First-principles data

crystal  space group  system  functional  result
NbCoRu₂  Amm2, orthorhombic  -  r2SCAN  largest atomic moment 1.55 μB; magnetisation 0.00 T; size of the spin polarisation at Fermi level 0.00 %; lead of parallel spins over the best other order -43 meV per magnetic atom
hcp Ag  P63/mmc  -  r2SCAN  energy of formation 0.01 eV per atom
SrMn₂As₂  I4/mmm, tetragonal  -  r2SCAN  shear modulus 22 GPa; Young's modulus 58 GPa
Mg₂GaPN₄  Pc, monoclinic  -  r2SCAN+rVV10  volume 10.9 Å³ per atom
NaZr₂AsTe₂  P3̄m1, trigonal  -  r2SCAN  bulk modulus 56 GPa
Ti₃NbN₄  Pm3̄m, cubic  -  r2SCAN+DMFT at 600 K with no U on the anions, paramagnetic, from the conductivity under 0.5 eV  plasma energy of the conductivity under 0.5 eV by DMFT 7.87 eV
HgCd4Te5  I-4  -  r2SCAN  density 6.07 g/cm³; energy above competing phases 3 meV/atom; cohesive energy 2.10 eV/atom
Ca6SiO8  Fm-3m  -  r2SCAN  shear modulus 80 GPa; Young's modulus 197 GPa
MgHgTe2  I-42d  temperature: 300  Boltzmann equation in r2SCAN+rVV10  mean lattice thermal conductivity at 300 K by the Boltzmann equation in r2SCAN 0.69 W/(m K); lattice thermal conductivity in its worst direction at 300 K by the Boltzmann equation in r2SCAN 0.68 W/(m K); ratio of the best direction's lattice thermal conductivity to the worst's at 300 K by the Boltzmann equation in r2SCAN 1.06; mean width of the phonons, as a share of their frequency, at 300 K by the Boltzmann equation in r2SCAN 4.98 %; share of the lattice thermal conductivity that is tunnelling between modes at 300 K by the Boltzmann equation in r2SCAN 12.51 %
YGe2  Cmmm  (010) surface  r2SCAN  work function 4.64 eV
SrNdCrO4  I4mm  -  HSE06  energy of formation -2.95 eV per atom
Cu₄GeS₄  P2₁/c, monoclinic  -  HSE06  computed band gap 1.38 eV
MoTe₂  R3m, rhombohedral  -  strained cells' levels (r2SCAN, without spin-orbit coupling)  holes' deformation potential 4.3 eV
Ag2HgGeSe4  I-4  carriers: holes, per-atom: 0.1  r2SCAN  superconducting temperature with 0.1 holes per atom in r2SCAN 1.1 K; superconducting temperature by anisotropic theory with 0.1 holes per atom in r2SCAN 1.2 K; electron-phonon coupling λ with 0.1 holes per atom in r2SCAN 0.56; logarithmic mean energy of the phonons that couple with 0.1 holes per atom in r2SCAN 6.3 meV
ZnAs₂  P2₁/c, monoclinic  -  r2SCAN+rVV10  lattice thermal conductivity in its best direction at 300 K by the Boltzmann equation in r2SCAN 12.85 W/(m K)
CuNiS₂  P3m1, trigonal  -  r2SCAN+rVV10  shear modulus 23 GPa; Young's modulus 64 GPa